DFT results

crystal; symmetry; system; theory; remark; work function Φ [eV]
Ba2 S3 Y1; -; (010)-oriented film, around 13 Å in thickness, indices relative to the ordered structure's axes, outermost S exchanged for O; r²SCAN; -; 2.39
Fe4CoSi; -; (101) film, about 11 Å thick (on the ordered crystal's own axes), with Ni for the outermost Fe; GGA-PBEsol; -; 4.67
ordered InTe0.5S0.5; -; neutral v_In defect (next to 1 In and 3 Te) in a sheet, 36 atoms/cell; rev-vdW-DF2; doubtful; 5.77
Ca1 Hg2 (11-20); P6/mmm; d_slab = 12.2 Å; r2SCAN+D3(BJ)-ATM+SOC; -; 4.00
Al1 Ca1 Pt1 (100); P4/nmm; d_slab = 8.4 Å; HSE; -; 3.43
IrSb; P63/mmc; (11-20) surface, 6.0 Å film; GGA-PBEsol; -; 4.87
BaY3Ru; -; (001) film, about 13 Å thick (on the ordered crystal's own axes), with Sr for the outermost Ba; HSE; doubtful; 2.89
In2 Pd1 Zr1 (001); Cmcm; d_slab = 10.4 Å; r²SCAN; -; 4.15
Ru5PdGa6; Immm; (001) surface, 12.7 Å film; HSE; -; 4.77
Ga1 Ge1 La1 Pd2 (100); P4/nmm; d_slab = 6.5 Å; r2SCAN+rVV10; -; 3.82
Mg4Sn3; Immm; (100) surface, 6.5 Å film; HSEsol; -; 3.87
Ir3Rh; I4/mmm; (100) surface, 7.6 Å film; BLYP; -; 4.93
Ag1 Au2 Zn4 (0001); R-3m; d_slab = 13.8 Å; r²SCAN; doubtful; 4.18
Au3 Ca1 Sn3 (010); P21/m; d_slab = 9.4 Å; HSE; -; 4.11
Ag1 Au1 (11-20); P-6m2; d_slab = 7.1 Å; r2SCAN+rVV10; -; 4.74
C1 Co4 Fe2 Ge2; -; (101)-oriented film, approximately 12 Å thick, {111} in cubic notation, with platinum replacing the outermost cobalt; HSE; doubtful; 5.32
Ga2 O7 V2 (010); C2/m; d_slab = 4.3 Å; PBEsol+SOC; -; 4.45
Cu1 Ga5 Ti4 (110); P4/m; d_slab = 17.5 Å; HSE; -; 3.54
Ge2 Ni1 Pd2 Ru1 (001); P42/nmc; d_slab = 19.1 Å; v2-sregTM; -; 4.68
Fe1 La1 Si2 (100); Cmcm; d_slab = 10.3 Å; GGA-PBEsol; -; 3.60
Ni4 Pd1; -; (110)-oriented film, approximately 9 Å thick, {100} in cubic notation, with iron replacing the outermost palladium; r²SCAN; -; 4.76
RuCoCu2; P4/mmm; (110) surface, 8.8 Å film; r²SCAN; doubtful; 4.52
Al1 Nb1 Ru2 (110); P4/mmm; d_slab = 8.7 Å; DFT-LDA; -; 4.83
Al1 Mg1 Pt2 (110); P4/mmm; d_slab = 8.2 Å; r2SCAN+SOC; -; 4.51